First-principles data

[PET-OMAD-S (machine-learned potential)] orthorhombic ScIrCu [Cmcm]: formation energy = -0.53 eV/atom
[optPBE-vdW] tetragonal Ba2HFCl2 [P-4m2]: modulus of rigidity (Hill average) = 19.32 GPa, Young's modulus (Voigt–Reuss–Hill average) = 49.90 GPa, c11 = 68.24 GPa, c12 = 22.58 GPa, c13 = 30.28 GPa
[r²SCAN] half-Heusler MgNiSb: EPC constant λ = 0.274, electron mean free path λ (300 K) = 13.22 nm
[HSE] cubic Ca3CdO4 [Pm-3m]: calculated band gap = 2.62 eV